{"formula": "Al₃Ir", "sg": "P6₃/mmc", "xc": "r²SCAN + Boltzmann transport with electron-phonon scattering", "remark": "this method missed its lab check on Hall coefficients for a constant mean free path", "ordinary weak-field Hall coefficient at 295 K (negative if electron-like) (field along a) [×10⁻¹⁰ m³/C]": 22.9, "ordinary weak-field Hall coefficient at 295 K (negative if electron-like) (field along c) [×10⁻¹⁰ m³/C]": 33.0, "ordinary weak-field Hall coefficient at 295 K (negative if electron-like) (averaged over directions) [×10⁻¹⁰ m³/C]": 26.3, "phonon-limited Hall mobility at 295 K (from the means over directions) [cm²/(V s)]": 100}
{"formula": "gaseous SnCl4(thf)", "case": "name: tetrachloro(tetrahydrofuran)tin", "xc": "binary-encounter-Bethe (BEB) theory on Hartree-Fock orbitals with an ωB97M-V threshold", "remark": "not checked against measurements", "total electron-impact ionization cross section at 12 eV [Å²]": 0.272, "total electron-impact ionization cross section at 15 eV [Å²]": 2.54, "total electron-impact ionization cross section at 20 eV [Å²]": 8.39, "total electron-impact ionization cross section at 30 eV [Å²]": 16.9, "total electron-impact ionization cross section at 50 eV [Å²]": 24.2, "total electron-impact ionization cross section at 70 eV [Å²]": 25.8}